First-principles data

According to PBEsol+DMFT at 600 K with a fixed double counting, Lu2Fe4GeSiC2 (space group Amm2) (double counting: fixed, bands: pbesol, kelvin: 600) has a share of the density of states projected onto magnetic ions at the poorer gap edge in dynamical mean-field theory (0 if there is no gap or a wide band sets it) of 0.00 %.
According to r2SCAN+DMFT at 600 K with a fixed double counting, tetragonal MnTiN (space group P4/mmm, No. 123) (double counting: fixed, bands: r2scan, kelvin: 600) has a share of the density of states projected onto magnetic ions at the poorer gap edge in dynamical mean-field theory (0 if there is no gap or a wide band sets it) of 0.00 %.